DFT results

α-cristobalite SiO2(101) surface with 4.9 single silanol groups per nm², surface O atom (bonded to H and Si, and to Fe of the adsorbate; level with the adsorbate-free surface's top heavy atom) beside the adsorbed product of the step O-Fe(C5H5)* + H2O → O-Fe(OH)* + CpH (earlier: FeCp2 binds at O-H and loses Cp as CpH), 0.61 nm⁻² coverage
functional: r2SCAN+rVV10
remark: the product may have lower forms
internuclear distance of the oxygen-hydrogen bond: 0.97 Å
internuclear distance of the oxygen-silicon bond: 1.66 Å
O–Fe(ads) bond length: 2.21 Å